DFT results

H2* on m-HfO2(001) fluorinated with 7.6 bridging F per nm², coverage 0.95 × 10¹⁴ cm⁻², molecular state
functional: RPBE-D3//r²SCAN+rVV10
remark: not checked against measurements; one of several forms of this termination; the surface is metastable, as it has a lower form
E_slab+ads − E_slab − E_ads,free: -0.14 eV

SiH4 on an unpassivated Si(100) wafer surface, p(2×2) with buckled dimers, coverage 0.85 × 10¹⁴ cm⁻², molecular state
functional: rev-vdW-DF2//r²SCAN+rVV10
remark: the same calculation in r2SCAN+rVV10 missed its lab check; at best metastable, as a reacted form is lower in r2SCAN+rVV10
E_slab+ads − E_slab − E_ads,free: -0.39 eV

CF3I on the (101) face of low-cristobalite SiO2 bearing 4.9 single silanol groups per nm², coverage 0.61 × 10¹⁴ cm⁻², molecular state
functional: RPBE-D3//r²SCAN+rVV10
remark: the same calculation in r2SCAN+rVV10 missed its lab check
E_slab+ads − E_slab − E_ads,free: -0.27 eV

atomic Br adsorbed on Mo(110) precovered with 5.3 Br per nm², 1.12 nm² cell
functional: r²SCAN+rVV10//rev-vdW-DF2
remark: the same calculation in rev-vdW-DF2 missed its lab check on clean surfaces; the layer rearranges into a higher form than its reference, and a lower one may exist
chemisorption or physisorption energy (negative if bound): -3.60 eV
coverage-induced change in adsorption energy from the clean surface (positive if weaker): 0.64 eV

C2H4 adsorbed on hydroxylated α-Al2O3(0001), with 15.3 bridging OH per nm², coverage 0.73 per nm², intact
functional: r²SCAN+rVV10
remark: not checked against measurements
E_slab+ads − E_slab − E_ads,free: -0.32 eV